Calculated properties

Ge(100)-(2×1), with one OH and one H on each dimer, and every OH on the same side of the row, etch step (*Ge)2(*GeH)Ge(OH) + HCl(g) → (*Ge)(*GeH)GeCl(OH) + *GeH (HCl breaking the Ge-Ge back bond), at the Ge that starts bonded to O at 1.80, Ge at 2.44, Ge at 2.45 and Ge at 2.52 Å, whose 2.45 Å bond breaks, 1.28 nm² cell
functional: HSE06-D3(BJ)//r2SCAN+rVV10
remark: not checked against measurements; a proton is already shared or passed in the adsorbed state
adsorption energy before reaction (negative if bound): -0.75 eV

hydroxylated α-cristobalite SiO2(101) with 4.9 single silanols per nm², reaction O-AlMe(OiPr)* + OH → O-Al(OH)(OiPr)* + Me (ligand's substitution by a radical; following O-H* + AlMe2(OiPr) → O-AlMe(OiPr)* + CH4; the grafted Al is bonded to one O and one OH of the surface), slab model with a 1.63 nm² lateral cell
functional: HSE06-D3(BJ)//r2SCAN+rVV10
remark: not checked against measurements; an electron probably moves on adsorption; the surface has already gained unpaired spins
adsorption energy before reaction (negative if bound): -1.64 eV

amorphous Si3N4 surface terminated with 4.3 NH2 and 4.3 NH per nm², etch step (*N)2(*NH)Si(OH) + H2O(g) → (*N)2Si(OH)2···*NH2 (H2O adding across the Si-N back bond (to *NH)), Si with O at 1.64 Å and N at 1.71, 1.79 and 1.86 Å in the initial state, 1.16 nm² per cell
functional: RPBE//r2SCAN+rVV10
remark: not checked against measurements; one patch of a glass that a learned potential made; one site of one small amorphous model; the surface is metastable, as it has a lower form
adsorption energy before reaction (negative if bound): -0.24 eV

AlN(10-10), with one NH2 on each top Al and one H on each top N, reaction N-AlMeCl* + H → N-AlMe* + HCl (ligand's removal by a hydrogen atom; following N-H* + AlMe2Cl → N-AlMeCl* + CH4; the grafted Al is bonded to one N and one NH2 of the surface), 0.93 nm² cell
functional: r2SCAN+rVV10
remark: not checked against measurements
adsorption energy before reaction (negative if bound): 0.02 eV
reaction energy (from the separated reactants to the separated products): 1.00 eV
reaction energy (from the separated reactants to the adsorbed products, before desorption): 1.28 eV

(100) silicon with a 2×1 dimer reconstruction and every dimer atom singly H-terminated, etch step (*Si)2(*SiH)SiI + HI(g) → (*Si)(*SiH)SiI2 + *SiH (HI breaking the Si-Si back bond), simulation box with 1.18 nm² in-plane area
functional: rev-vdW-DF2//r2SCAN+rVV10
remark: not checked against measurements
adsorption energy before reaction (negative if bound): -0.22 eV
reaction energy (from the separated reactants to the product): 0.84 eV
reaction energy (from the separated reactants to the product, at the best site found): 0.04 eV

hydroxylated monoclinic HfO2(-111), with 2.3 terminal OH and 2.3 bridging OH per nm², reaction O-H* + NiCp2 → O-Ni(C5H5)* + CpH (first ligand exchange), 1.31 nm² cell
functional: ωB97M-V//r2SCAN+rVV10
remark: not checked against measurements
adsorption energy before reaction (negative if bound): -0.95 eV
reaction energy (from the separated reactants to the separated products, at the best site found): -0.03 eV
reaction energy (from the separated reactants to the adsorbed products, before desorption): -0.35 eV

hydroxylated α-Al2O3(0001) with 5.1 terminal and 5.1 bridging OH per nm², reaction O-H* + ZrCl4 → O-ZrCl3* + HCl (first ligand exchange), simulation box cross-sectional area: 1.37 nm2
functional: r2SCAN+rVV10
remark: not checked against measurements; includes a rearrangement of the surface; other bonds change too
adsorption energy before reaction (negative if bound): -1.93 eV

clean GaAs(111)A-(2×2) surface, reaction H2S(g) → SH* + H* (dissociative adsorption; SH goes to the Ga atom and H to the As atom) at two bonded surface atoms (bare Ga and bare As), slab model with a 1.66 nm² lateral cell
functional: r2SCAN+rVV10
remark: not checked against measurements
adsorption energy before reaction (negative if bound): -0.45 eV
reaction energy (from the separated reactants to the product): -0.68 eV